Simulation summary

[anisotropic Eliashberg theory in PBEsol] thorium monosilicide (ThSi) (Pnma, orthorhombic): anisotropic Eliashberg Tc = 0.4 K